Computed values

amorphous InGaZnO4, O atom (bonded to 1 Ga and 2 Zn; 3.16 Å from the defect) at interstitial H (charge -1; as a hydroxyl; nearest metals Ga at 2.6 Å, Zn at 2.6 Å, Zn at 2.7 Å, In at 3.0 Å and Ga at 3.2 Å); r²SCAN (remark: such values missed their lab check; a learned potential made the glass; it may ionize in a larger cell; metals trap two of the electrons, and in HSE06 such forms are almost never as stable as charge +1; includes a lasting rearrangement of the glass); quadrupole coupling C_Q of ¹⁷O: 4.57 MHz; field-gradient asymmetry η: 0.61